With rev-vdW-DF2, we obtain for the band of the antisymmetric C-H stretch of CH3 bonded to N (the higher in wavenumber of 2 such; one mode per cell) at the reacting site after the step O-Hf(C5H5)(NMe2)2* → O-HfH(C5H5)(NMe2)* + MeN=CH2 (earlier: HfCp(NMe2)3 binds at O-H and loses NMe2 as HNMe2) on (101) surface of α-cristobalite SiO₂ with 4.9 Q³ silanols/nm² (1.6 nm² cell) (remark: not checked against measurements; the product may have lower forms) an out-of-plane IR intensity per cell of 9.2 km/mol.
With r2SCAN+rVV10, we obtain for the band of the Si-Cl stretch of Cl bonded to Si (one mode per cell) at the reacting site before the step SiH2Cl* → SiH* + HCl(g) (at two bonded surface atoms (Ge-SiH2Cl and Ge-H)) on otherwise H-passivated (110) surface of Si (1.3 nm² cell) (remark: not checked against measurements; this method's intensities are noisy on Si and Ge, and weak ones by twofold or more) an out-of-plane IR intensity per cell of 31 km/mol.